Computed values

| Compound | Symmetry | Case | Functional | Remark | Result |
|---|---|---|---|---|---|
| fcc Ca | Fm-3m | r2SCAN structure | r²SCAN + Boltzmann transport with a constant relaxation time | this method missed its lab check on Hall coefficients for a constant mean free path | ordinary weak-field Hall coefficient at 295 K (negative if electron-like) -3.40 ×10⁻¹⁰ m³/C |
| electron-impact ion-pair formation from gas-phase FeF(CO)2 producing FeF(CO)⁻ and CO⁺ | - | - | r²SCAN-D4//ωB97X-D3(BJ) | not checked against measurements; a ground state's spin is unsure | thermochemical threshold energy at 0 K 13.59 eV |
| (311) twin boundary in WSi2 with the C11b structure | - | - | DFT (PBEsol) | not checked against measurements | work of separation 3.66 J/m² |
| glassy GeS2 | - | one H2 molecule, at one cell's bottleneck, centred 2.71 Å from the nearest atom of the undisturbed glass, closest contact H to S 2.71 Å | r²SCAN+rVV10 | a learned potential made the glass | length of the hop over the barrier 2.8 Å; largest net move of an atom of the glass in the hop over the barrier 0.9 Å; barrier of that single hop from its shallower side (at coarser settings) 0.05 eV; barrier of that single hop from its deeper side (at coarser settings) 0.08 eV |
| tBuNH2 adsorbed on Si(100)-(2×1), with one OH and one H on each dimer, and every OH on the same side of the row | - | coverage 0.85 per nm², intact | HSE06-D3//r²SCAN+rVV10 | not checked against measurements | adsorption energy (negative if bound) -0.93 eV |
| amorphous mixed oxide of indium, gallium and zinc in the atomic proportions 2:1:1 | - | Ga atom (neighbours O at 1.83, 1.85, 1.87 and 1.88 Å; nearest metal In at 2.95 Å), defect-free, quenched sample 3 | HSE06 ΔSCF on r²SCAN geometries | not checked against measurements; a learned potential made the glass | core-level Ga 2p binding-energy shift (relative to its element's mean in the defect-free film) 0.43 eV |
| orthorhombic HfOsSi | Ima2 | r2SCAN structure, axes c < a < b | LAK | - | ballistic conductance per area (across the (001) plane) 0.152 ×10¹⁵ S/m²; ballistic conductance per area (across the (100) plane) 0.316 ×10¹⁵ S/m²; ballistic conductance per area (across the (010) plane) 0.113 ×10¹⁵ S/m²; ballistic conductance per area (across the (110) plane) 0.288 ×10¹⁵ S/m²; ballistic conductance per area (across the (101) plane) 0.250 ×10¹⁵ S/m²; ballistic conductance per area (across the (011) plane) 0.152 ×10¹⁵ S/m² |
| isolated slab with 6 metal-atom layers built from bulk antipolar Pbca Hf0.5Zr0.5O2 in the (100) orientation | - | indexed on a 10.0 × 5.2 × 5.1 Å cell, Hf and Zr in alternate planes, with 1 × (O replaced by NH) on each face per 27 Å² cell | HSE06 on r²SCAN+rVV10 geometries | not checked against measurements; sensitive to the arrangement of H | magnitude of the difference between its faces' vacuum levels 0.00 eV; change in ionisation energy from the bare film (from the bulk band edge, mean of both faces) -0.85 eV |
| gaseous Mo(NtBu)2H2⁺ | - | doublet, cation of: bis(tert-butylimido)dihydridomolybdenum | ωB97X-D3(BJ) | - | Mo-N distance (center to ligand) 1.725 Å; Mo-H distance (center to ligand) 1.711 Å; H-Mo-H angle 131 degrees; smallest H-Mo-N angle 105 degrees; largest H-Mo-N angle 106 degrees; N-Mo-N angle 100 degrees |
| OH on Se's site in free-standing monolayer 1T-SnSe2 | - | - | r²SCAN+rVV10 | - | most stable charge with Fermi level in mid gap 1 e |
| isolated neutral As–Hg diatomic system | - | lowest electronic state found, relative to the separate atoms | scalar-relativistic LDA | not checked against measurements | interaction energy (2.4 Å apart) -0.267 eV; interaction energy (2.6 Å apart) -0.450 eV; interaction energy (2.8 Å apart) -0.453 eV |
| monoclinic HfO2 | - | oxygen-site arsenic (AsO), charge +2, spin 1/2, on the O site with 3 Hf at a mean 2.08 Å, about C1 symmetry, nucleus: O with 4 Hf at 2.05 to 2.29 Å, 2.54 Å from the atom with the most spin | DD-PBE0 on HSE06 geometries | this charge is never the stable one | isotropic ¹⁷O hyperfine coupling a -15.1 MHz; axial ¹⁷O hyperfine coupling b (A∥ = a + 2b) -4.16 MHz; quadrupole coupling eQVzz/h of ¹⁷O -1.43 MHz; net spin on the atom (in its Voronoi cell) 0.029 electrons |
| HCl on an AlN(10-10) slab terminated by one NH2 per top Al atom and one H per top N atom | - | coverage 1.08 per nm², reacted: split into Cl (unbound) and H (on N), 1 Cl-H bond opened | ωB97M-V//r²SCAN+rVV10 | not checked against measurements; other products may be lower | reactive adsorption energy from the gas (negative if exothermic) -1.43 eV |
| SiH(NMe2)3 adsorbed on bare θ-TaN(0001), ending in Ta | - | coverage 1.12 per nm², intact | r²SCAN+rVV10 | the surface is metastable, as it has a lower form; at best metastable, as a reacted form is lower in r2SCAN+rVV10 | shortest bond from adsorbate N to surface Ta 2.29 Å; largest change in Si-N bond length on adsorption 0.166 Å; largest change in Si-H bond length on adsorption 0.055 Å; largest change in C-N bond length on adsorption 0.034 Å |
| H–N bond scission in NH* to give H* and N* on Si-terminated hexagonal MoSi2(10-11) | - | - | optB88-vdW//rev-vdW-DF2 | not checked against measurements | reaction energy (each species adsorbed separately) 0.51 eV |
| O2 on the OH/H-terminated Si0.5Ge0.5(100) surface (OH on each dimer's Si, H on its Ge, on alternate sides of the row) | - | coverage 0.82 per nm², reacted: 2 of its O on 1 Si, inserted into a surface bond, and in the surface 1 Si-Si bond opened | r²SCAN+rVV10 | not checked against measurements; one random arrangement of the alloy; other products may be lower | reactive adsorption energy from the gas (negative if exothermic) -2.44 eV |
| Co monomer on Mo(110) with a quarter of the first-layer atoms replaced by In | - | - | RPBE | not checked against measurements; the added element's arrangement is assumed | hopping diffusion barrier in the easiest direction 1.056 eV |
| hexagonal La2O3 | P-3m1 | P on La's site, with the pure elements as reservoirs | hybrid DFT (HSE06) | a hybrid suits this metal reservoir poorly; not checked against measurements | formation energy with Fermi level in mid gap 2.69 eV; most stable charge with Fermi level in mid gap 2 e; formation energy with Fermi level at valence band top (charge +2) -2.58 eV; formation energy with Fermi level at valence band top (charge 0) 5.00 eV |
| 4H-SiC | P63mc | Rh on Si's site, 4H polytype, hexagonal (h) Si site, charge +1, no free-carrier scattering, 1e20 defects/cm³ | PBEsol (partly with r²SCAN force constants) + T-matrix and Boltzmann transport | the same calculation in r2SCAN missed its lab check on dopants that give free carriers; the defect's scattering is probably a little low; from a small supercell, whose images affect the defect strongly | mean phonon-defect scattering rate (2 THz) 1.1 ns⁻¹; mean phonon-defect scattering rate (3 THz) 13 ns⁻¹; mean phonon-defect scattering rate (4 THz) 380 ns⁻¹; mean phonon-defect scattering rate (6 THz) 81 ns⁻¹; mean phonon-defect scattering rate (8 THz) 70 ns⁻¹; mean phonon-defect scattering rate (12 THz) 86 ns⁻¹ |
| Ia-3 In2O3 containing 1.9×10²¹ Ge atoms/cm³ in place of 6.25% of the In atoms | - | periodic array of neutral dopants, site beside 6 O, at the undoped r2SCAN lattice, site symmetry -3, no spin-orbit coupling | LAK on r²SCAN geometries | not checked against measurements; another form is close in energy, and other methods may prefer it | shift of the valence band edge on doping (aligned at the host's cores) -0.038 eV; spectral weight kept by the valence band edge 89 %; share of the valence band edge on Ge 0.2 %; shift of the conduction band edge on doping (aligned at the host's cores) -0.184 eV; spectral weight kept by the conduction band edge 96 %; share of the conduction band edge on Ge 4.0 % |
| amorphous InGaZnO4 of low density (5.53 g/cm³) | - | In atom (neighbours O at 2.09, 2.10, 2.12, 2.14 and 2.18 Å; nearest metal Zn at 2.94 Å; 5.31 Å from the defect) at an O vacancy holding one H (charge 0; as H on metal; the missing O was bonded to 3 In and 1 Zn; nearest metals In at 1.8 Å, Zn at 2.2 Å, In at 2.5 Å, In at 2.7 Å and In at 2.8 Å) | LAK on r²SCAN geometries | not checked against measurements; a learned potential made the glass; it may ionize in a larger cell; the isotropic part lacks core polarization; this form is never the stable one in HSE06 | isotropic ¹¹⁵In hyperfine coupling 126 MHz; principal ¹¹⁵In hyperfine value (smallest in size) 122 MHz; principal ¹¹⁵In hyperfine value (middle in size) 122 MHz; principal ¹¹⁵In hyperfine value (largest in size) 135 MHz |
| BN | F-43m | Ni on B's site, in its lowest form at each charge | hybrid DFT (HSE06) | not checked against measurements | change in formation energy at a hydrostatic volume change of -1.5% (charge -1, Fermi level at the valence band top) 365 meV; change in formation energy at a hydrostatic volume change of +1.5% (charge -1, Fermi level at the valence band top) -357 meV; change in formation energy at -2% biaxial strain in the (001) plane in the most favourable orientation (charge -1, Fermi level at the valence band top) 603 meV; change in formation energy at +2% biaxial strain in the (001) plane in the most favourable orientation (charge -1, Fermi level at the valence band top) -990 meV; change in formation energy at -1% strain under uniaxial stress along [110] in the most favourable orientation (charge -1, Fermi level at the valence band top) 111 meV |
| amorphous In-Ga-Zn oxide (In:Ga:Zn = 4:2:3) | - | O atom (bonded to 2 In, 1 Ga and 1 Zn; 3.62 Å from the defect) at interstitial H (charge +1; as a hydroxyl; nearest metals Ga at 2.3 Å, Zn at 2.4 Å, Ga at 2.8 Å, In at 3.1 Å and Zn at 3.2 Å) | HSE06 on r²SCAN geometries | such values missed their lab check; a learned potential made the glass | quadrupole coupling C_Q of ¹⁷O -1.89 MHz |
| the gas-phase reaction [Al(NMe2)3]2 → 2 Al(NMe2)3 | - | - | ωB97M(2)//PBE0-D3(BJ) | not checked against measurements | dissociation enthalpy at 298 K 196.8 kJ/mol |